Calculated properties

slab of Si(001) with an otherwise unterminated 2×1 surface, band of the Si-Cl stretch of Cl bonded to Si (mixed with the motion of the slab's own bonds; one mode per cell) at the reacting site before the step Cl* + H* → HCl(g) (at the two atoms of one dimer (Si-Cl and Si-H)), in-plane cell area of 2.4 nm²; r2SCAN+rVV10 (remark: not checked against measurements; this method's intensities are noisy on Si and Ge, and weak ones by twofold or more); IR intensity per cell with the field normal to the surface: 24 km/mol
a-SiO<sub>2</sub> surface at a coverage of 4.1 OH/nm², band of the bend of OH bonded to Hf and Si (one mode per cell) at the reacting site after the step O-H* + HfCl4 → O-HfCl3* + HCl, in-plane cell area of 1.5 nm²; DFT (PBEsol) (remark: not checked against measurements; one small patch, and a learned potential made the glass; the product may have lower forms; rough, from few k-points); integrated IR absorption intensity per cell, summed over both in-plane polarisations: 92 km/mol